First-principles data

Ca3AsN in Pnma
functional: r2SCAN
volumetric mass density: 3.26 g/cm3
energy above the convex hull of competing phases: -132 meV/atom
E_coh: 4.08 eV/atom

PdSn7Si16O48 in P2, (100) surface
functional: r2SCAN
remark: may be polar
surface energy per unit area: 1.4 J m⁻²

Hf5RhGa2 in I4/mcm
functional: r2SCAN
shear modulus G: 51 GPa
Young modulus: 135 GPa

CdHg3K4Rb4Te4 in P4mm, (110) surface
functional: r2SCAN+rVV10
surface energy per unit area: 0.3 J m⁻²

Al8V7O28B in P1
functional: HSE06
remark: the magnetic order is undecided
magnetic moment per atom: 0.1 μB per atom

MgAs2 in I4122
functional: HSE06
calculated minimum direct band gap: 1.50 eV
calculated E_gap with SO coupling: 1.47 eV

Al2Fe3Si3 in P-4n2, (110) surface
functional: r2SCAN
remark: perhaps lowered by a distortion
surface energy per unit area: 1.9 J m⁻²

ZrOSe in P213, N on O's site
functional: r2SCAN, against HSE06's band edges
donor ionization energy: 2.51 eV
dopant acceptor ionisation energy from the valence-band edge: 0.44 eV
depth ΔE of the deepest defect level from the closer of E_c and E_v: 0.44 eV